A neutral native zinc interstitial in ordered Cd0.125Zn0.875S0.75Te0.25 in P3m1, No. 156 (pure-element reservoirs, 48-atom supercell) was studied in PET-OMat-S (machine-learned potential), where its E_f equals 2.1 eV.
Within hybrid DFT (HSE06), neutral oxygen in an interstitial position in ordered Ga0.75Al0.25N in Fmm2, No. 42 (pure-element reservoirs, 32-atom supercell) is found to have an E_f of 1.8 eV.
A neutral vacancy on the nickel sublattice (site 2 of 3) in La4Ni3Sb8 in P-4m2, No. 115 (pure-element reservoirs, 30-atom supercell) was studied in DFT (r2SCAN), where its E_f equals 0.1 eV.
Within r2SCAN+rVV10+SOC, neutral boron in an interstitial position in Mo2RhPt in P4/mmm, No. 123 (pure-element reservoirs, 32-atom supercell) is found to have an E_f of 0.8 eV.
Within hybrid DFT (HSE06), a neutral vacancy on the rubidium sublattice in Rb2PdSSe in Imm2, No. 44 (pure-element reservoirs, 35-atom supercell) (remark: doubtful: it includes the strain energy of another functional's geometry) is found to have an E_f of 2.8 eV.
Within AM05, a neutral vacancy on the niobium sublattice in AlNbO4 in F-43m, No. 216 (pure-element reservoirs, 24-atom supercell) (remark: doubtful: it includes the strain energy of another functional's geometry) is found to have an E_f of 19.5 eV.
Within DFT (r2SCAN), a neutral vacancy on the sulfur sublattice (2-fold site) in Ge2TeS2 in Cc, No. 9 (pure-element reservoirs, 30-atom supercell) is found to have an E_f of 1.3 eV.
A neutral vacancy on the molybdenum sublattice (site 3 of 3) in Nb6Mo5Al in C2/m, No. 12 (pure-element reservoirs, 24-atom supercell) was studied in OFR2 (remark: doubtful: it includes the strain energy of another functional's geometry), where its E_f equals 2.8 eV.
A neutral Li interstitial in Al2S3 in R-3 (70-atom cell, Al-rich) was studied in AM05 (remark: doubtful: it includes the strain energy of another functional's geometry), where its E_f equals -0.4 eV.
A neutral iron-on-phosphorus antisite in filled skutterudite ThFe4P12 (pure-element reservoirs, 34-atom supercell) was studied in TM (remark: doubtful: it includes the strain energy of another functional's geometry), where its E_f equals 3.1 eV.
A neutral vacancy on the vanadium sublattice in V2Ni13 in P-1, No. 2 (in the nickel-rich limit, using a cell of 30 atoms) was studied in DFT (r2SCAN) (remark: doubtful), where its E_f equals 1.7 eV.
A neutral vacancy on the nitrogen sublattice (site 3 of 4) in ordered In0.75Al0.25N in Pmn21, No. 31 (pure-element reservoirs, 32-atom supercell) was studied in DFT (r2SCAN), where its E_f equals 1.8 eV.
A neutral vacancy on the oxygen sublattice (site 2 of 2) in LiCO2 in P21/c, No. 14 (pure-element reservoirs, 32-atom supercell) was studied in MACE-MPA-0 (machine-learned potential), where its E_f equals 4.7 eV.
A neutral vacancy on the aluminum sublattice (site 2 of 2) in Ga4Al3As7 in C2, No. 5 (pure-element reservoirs, 56-atom supercell) was studied in DFT-PBEsol (remark: doubtful), where its E_f equals 3.6 eV.
A neutral vacancy on the sulfur sublattice (site 3 of 3) in ordered ZnS0.375Te0.625 in Pm, No. 6 (pure-element reservoirs, 32-atom supercell) was studied in DFT (r2SCAN), where its E_f equals 4.0 eV.
Within DFT (r2SCAN), a neutral vanadium-on-niobium antisite in Nb2V5Mo5 in C2/m, No. 12 (pure-element reservoirs, 36-atom supercell) is found to have an E_f of -0.1 eV.
A neutral vacancy on the silicon sublattice (4-fold site) in SrRuSi3 in I4mm, No. 107 (pure-element reservoirs, 25-atom supercell) was studied in PET-OMat-S (machine-learned potential), where its E_f equals 1.9 eV.
A neutral iridium-on-rhodium antisite in Y2IrRh in P4/mmm, No. 123 (pure-element reservoirs, 32-atom supercell) was studied in MACE-MPA-0 (machine-learned potential), where its E_f equals 0.1 eV.
A neutral tellurium-on-gallium antisite (next to 1 In, 1 Se and 2 Te) in a sheet of ordered In0.75Ga0.25Te0.125Se0.875 (pure-element reservoirs, 32-atom supercell) was studied in DFT (r2SCAN), where its E_f equals 2.2 eV.
A neutral vacancy on the antimony sublattice in Al7P4Sb3 in R3, No. 146 (pure-element reservoirs, 42-atom supercell) was studied in DFT-PBEsol, where its E_f equals 3.3 eV.
A neutral Cs interstitial in Cs4AuBr3 in Cmmm (32-atom cell, from the pure elements) was studied in DFT (r2SCAN), where its E_f equals 1.3 eV.
Within DFT-PBEsol, a neutral vacancy on the magnesium sublattice in MgY3C in Pm-3m, No. 221 (pure-element reservoirs, 40-atom supercell) is found to have an E_f of 1.5 eV.
A neutral vacancy on the tantalum sublattice in TaW3N4 in Pmm2, No. 25 (pure-element reservoirs, 32-atom supercell) was studied in r2SCAN+D3(BJ)-ATM+SOC (remark: doubtful: it includes the strain energy of another functional's geometry), where its E_f equals 0.4 eV.
Within r2SCAN+D3(BJ), a neutral tungsten-on-molybdenum antisite (site 2 of 2) in WTiMo2S8 in P3m1, No. 156 (pure-element reservoirs, 36-atom supercell) is found to have an E_f of 0.2 eV.
A neutral Mg interstitial in Mg2Ni3In3 in P63/mcm (32-atom cell, from the pure elements) was studied in DFT-PBEsol, where its E_f equals 0.0 eV.
Neutral hydrogen in an interstitial position in ZrV4Ru5 in P4/mmm, No. 123 (pure-element reservoirs, 40-atom supercell) was studied in r2SCAN+rVV10, where its E_f equals -0.4 eV.
Within DFT (r2SCAN), a neutral Pd vacancy (site 3 of 4) in Pd5Bi2 in P-1 (28-atom cell, Bi-rich) is found to have an E_f of 0.0 eV.
Neutral oxygen in an interstitial position in TiSnS3Se in P3m1, No. 156 (pure-element reservoirs, 36-atom supercell) was studied in rev-vdW-DF2, where its E_f equals -1.2 eV.
A neutral vacancy on the arsenic sublattice (site 2 of 3) in Ga7P2As5 in I-4m2, No. 119 (pure-element reservoirs, 28-atom supercell) was studied in MACE-MPA-0 (machine-learned potential), where its E_f equals 2.5 eV.
A neutral Sr vacancy (site 2 of 3) in Sr3CaAg4 in P4/mmm (32-atom cell, from the pure elements) was studied in DFT (r2SCAN), where its E_f equals 1.5 eV.
Within DFT-PBEsol, a neutral vacancy on the calcium sublattice in Ca3NTe in Pm-3m, No. 221 (pure-element reservoirs, 40-atom supercell) is found to have an E_f of 0.1 eV.
A neutral vacancy on the gold sublattice in GdAuCu4 in F-43m, No. 216 (pure-element reservoirs, 24-atom supercell) was studied in DFT-PBEsol, where its E_f equals 2.3 eV.